With vdW-DF3-opt2, we obtain for CsCl-type HoRh (remark: 4f moments left out) a spin moment per Rh atom of 0.00 Bohr magnetons.
Calculations on Rh2Si (Pnma) with DFT-LDA yield a spin moment per Rh atom of 0.00 Bohr magnetons.
Calculations on B2 HfRh with HSE06 hybrid DFT yield a spin moment per Rh atom of 0.00 Bohr magnetons.
Calculations on Heusler Rh2MnSn with rev-vdW-DF2 yield a spin moment per Rh atom of 0.00 Bohr magnetons and a spin moment per Mn atom of 3.69 Bohr magnetons.
With MS2, we obtain for pyrite-type RhSe2 a spin moment per Rh atom of 0.00 Bohr magnetons.
Calculations on Rh2FeSn (I4/mmm) with optB88-vdW yield a spin moment per Rh atom of 0.39 Bohr magnetons and a spin moment per Fe atom of 3.12 Bohr magnetons.
With BEEF-vdW, we obtain for B2 YRh (Pm-3m) a spin moment per Rh atom of 0.00 Bohr magnetons.
With r²SCANh, we obtain for Heusler Rh2MnGe (Fm-3m) a spin moment per Rh atom of 0.53 Bohr magnetons and a spin moment per Mn atom of 4.02 Bohr magnetons.